Q: What does r2SCAN give for tetragonal Ca₄P₂Se (I4̄2d, #122)?
A: The magnetic moment is 0.00 μB per atom.

When Bi2O3 (monoclinic, P21/c) is measured, the cohesive energy is 3.573 eV per atom (0 K). When Bi2O3 (α (bismite), P21/c) is measured, the density is 9.37 g/cm³ (calculated from unit cell, X-ray density).
Task: estimate the r2SCAN result for Bi2O3 (P63mc).
Answer: ρ 10.15 g/cm^3, energy relative to competing phases 52 meV per atom and atomisation energy per atom 3.85 eV per atom

Experiment gives Mn7C3 (Pnma) a density of 7.35 g/cm³ (X-ray density).
Task: estimate the r2SCAN result for hexagonal Mn₇C₃ (P6₃mc, #186).
Answer: ρ 7.10 g/cm^3, atomisation energy per atom 4.52 eV per atom and total DOS at the Fermi energy 0.24 per eV per atom

Q: What does r2SCAN give for trigonal CoRu₃ (P3̄m1, #164)?
A: The ρ is 11.62 g/cm^3, the energy relative to competing phases is 61 meV per atom, the atomisation energy per atom is 5.84 eV per atom and the total DOS at the Fermi energy is 0.85 per eV per atom.

Task: estimate the HSE06 result for orthorhombic BiFe₂SbO₆ (Cmc2₁, #36).
Answer: average altermagnetic spin splitting (HSE06) 0.062 eV

Experimentally, AgI (F-43m) has a band gap of 2.8 eV (zincblende).
Task: estimate the DD-RSH-CAM with spin-orbit coupling result for cubic silver monoiodide (AgI) (F4̄3m, #216).
Answer: theoretical energy band gap 3.28 eV

Task: estimate the r2SCAN result for triclinic Ba₂NiAlN₃ (P1̄, #2).
Answer: magnetic moment 0.00 μB per atom

Q: What does HSE06 fit to orders give for monoclinic BiRuO₄ (C2/c, #15) (transition: Néel)?
A: The mean-field Néel temperature T_N from HSE06 energy mapping is 406 K, the HSE06 Weiss constant from a fit to ordered spin states is -610 K, the magnon bandwidth W from a fit to HSE06 energies of magnetic configurations is 71 meV and the HSE06 magnon velocity v_m by the energy-mapping method is 36.7 km/s.

Q: What does r2SCAN give for monoclinic Sc₃O₄ (P2₁/c, #14)?
A: The theoretical minimum vertical gap between the valence and conduction bands is 0.19 eV.

Q: What does DD-RSH-CAM with spin-orbit coupling give for monoclinic Zn₂Ti₃O₈ (P2₁/c, #14)?
A: The offset of the lowest direct gap above the band gap calculated with DD-RSH-CAM is 0.03 eV.

Task: estimate the r2SCAN+rVV10 result for Hg2GeBi4 (R3m).
Answer: magnetic moment 0.00 μB per atom

Task: estimate the r2SCAN+rVV10 result for orthorhombic NaHgBi (Pnma, #62).
Answer: ρ 8.37 g/cm^3, energy relative to competing phases 46 meV per atom, atomisation energy per atom 1.70 eV per atom and total DOS at the Fermi energy 0.18 per eV per atom